DFT results

[DFT-r2SCAN] ZnPbSSe in Pmm2 (remark: doubtful): me* = 0.44 m0
[DFT-PBE] Mg2BeO3 in Imm2: me* = 0.37 m0
[PBE+D3(BJ)] zinc metastannate (ZnSnO3) in R3c, +3% biaxial strain in the (0001) plane: me* = 0.16 m0
[rev-vdW-DF2] MoWTe4 in P-6m2: me* = 0.46 m0
[r2SCAN+D3(BJ)] cubic lanthanum aluminate, -1.5% uniaxial strain along [110]: me* = 0.53 m0
[DFT-PBEsol] VZn2AsO7 in C2/m: me* = 2.58 m0
[DFT-PBE] K2AuAs in Cmcm, +2% biaxial strain in the (001) plane: me* = 0.27 m0
[rev-vdW-DF2] SnSiC2 in P-3m1: me* = 0.27 m0
[optB88-vdW] Al6P5As in Cm, on the lattice of Ga6P5As (remark: doubtful): me* = 0.34 m0
[DFT-r2SCAN] Zn4MgO5 in I-4m2: me* = 0.23 m0
[DFT (LDA)] ScMgSe2I in I-4m2 (remark: doubtful): me* = 0.63 m0
[DFT-PBEsol] Ge2ZrTiO6 in P4/mmm: me* = 0.26 m0
[DFT-PBEsol] Ga4CdMgO8 in F-43m, +1% uniaxial strain along [110]: me* = 0.24 m0
[DFT-PBE] NbScSr2O6 in P4/mmm (remark: doubtful): me* = 0.44 m0
[DFT-PBEsol] HgBaF2Cl2 in R-3m: me* = 0.83 m0
[optB88-vdW] GeSi11 in Cm, +3.6% biaxial strain in the (001) plane, other dimensions held: me* = 0.29 m0